Formula & Symmetry & Functional & Result \\
\hline
Li3CeBi2 & P-3m1 & r²SCAN shifted to the HSE06 gap & n_∞ 3.82; high-frequency dielectric constant 14.6; index of refraction at 589 nm 4.03; double refraction at long wavelengths 0.003; birefringence at a wavelength of 589 nm 0.488; energy at which direct absorption first reaches 1 per micrometre 1.05 eV \\
BaGaAs & Cm & r²SCAN+rVV10 shifted to the HSE06 gap & n_∞ 3.91; high-frequency dielectric constant 15.3; index of refraction at 589 nm 4.27; double refraction at long wavelengths 1.317; birefringence at a wavelength of 589 nm 1.511; energy at which direct absorption first reaches 1 per micrometre 1.16 eV \\
BaGa2B2O7 & Cmcm & r²SCAN shifted to the HSE06 gap & n_∞ 1.71; high-frequency dielectric constant 2.92; index of refraction at 589 nm 1.73; double refraction at long wavelengths 0.064; birefringence at a wavelength of 589 nm 0.067; Abbe number V_d 61 \\
Rb3VBr7 & Cm & r²SCAN+U+rVV10 shifted to the HSE06 gap & n_∞ 2.05; high-frequency dielectric constant 4.19; index of refraction at 589 nm 1.61; double refraction at long wavelengths 0.120; birefringence at a wavelength of 589 nm 0.513; energy at which direct absorption first reaches 1 per micrometre 1.53 eV \\
RbPu2F7 & Cmmm & r²SCAN shifted to the HSE06 gap & n_∞ 1.48; high-frequency dielectric constant 2.20; index of refraction at 589 nm 1.50; double refraction at long wavelengths 0.011; birefringence at a wavelength of 589 nm 0.014; Abbe number V_d 57 \\
C8H9F8N4NiP & P4/nmm & r²SCAN+rVV10 shifted to the HSE06 gap & n_∞ 1.65; high-frequency dielectric constant 2.71; index of refraction at 589 nm 1.68; double refraction at long wavelengths 0.078; birefringence at a wavelength of 589 nm 0.082; Abbe number V_d 29 \\
C14H15N3O5S2 & P1 & r²SCAN+rVV10 shifted to the HSE06 gap & n_∞ 1.77; high-frequency dielectric constant 3.14; index of refraction at 589 nm 1.82; double refraction at long wavelengths 0.242; birefringence at a wavelength of 589 nm 0.284; Abbe number V_d 20 \\
La2Nd2O4Se3 & Amm2 & r²SCAN shifted to the HSE06 gap & n_∞ 2.63; high-frequency dielectric constant 6.93; index of refraction at 589 nm 3.23; double refraction at long wavelengths 1.011; birefringence at a wavelength of 589 nm 2.191; energy at which direct absorption first reaches 1 per micrometre 2.29 eV \\
LiHg2Cl5 & P1 & r²SCAN+rVV10 shifted to the HSE06 gap & n_∞ 1.91; high-frequency dielectric constant 3.64; index of refraction at 589 nm 1.96; double refraction at long wavelengths 0.253; birefringence at a wavelength of 589 nm 0.278; Abbe number V_d 26 \\
NpNBr & R-3m & r²SCAN+rVV10 shifted to the HSE06 gap & n_∞ 2.71; high-frequency dielectric constant 7.36; index of refraction at 589 nm 2.98; double refraction at long wavelengths 0.514; birefringence at a wavelength of 589 nm 0.705; energy at which direct absorption first reaches 1 per micrometre 1.80 eV \\
Mn2RhO6 & P-31m & r²SCAN+U+rVV10 shifted to the HSE06 gap & n_∞ 2.75; high-frequency dielectric constant 7.54; index of refraction at 589 nm 2.81; double refraction at long wavelengths 0.634; birefringence at a wavelength of 589 nm 0.477; energy at which direct absorption first reaches 1 per micrometre 1.43 eV \\
SrNiUSe3 & Cmcm & r²SCAN shifted to the HSE06 gap & n_∞ 3.22; high-frequency dielectric constant 10.4; index of refraction at 589 nm 2.97; double refraction at long wavelengths 0.594; birefringence at a wavelength of 589 nm 0.383; energy at which direct absorption first reaches 1 per micrometre 1.14 eV \\